Calculated properties

At the DFT-r2SCAN level, monoclinic Ca4AuGa (C2/c, No. 15) shows a Ca-3d N(EF) per eV per Ca atom of 0.50, an Au-5d N(EF) per eV per Au atom of 0.035, a Ga-4s N(EF) per eV per Ga atom of 0.028 and a Ga-4p N(EF) per eV per Ga atom of 0.91.
At the r2SCAN+U level, Ca2NiPtO6 (C2/m) shows a Ca-3d N(EF) per eV per Ca atom of 0.060, a Ni-3d N(EF) per eV per Ni atom of 0.23, a Pt-5d N(EF) per eV per Pt atom of 1.26 and an O-2p N(EF) per eV per O atom of 0.44.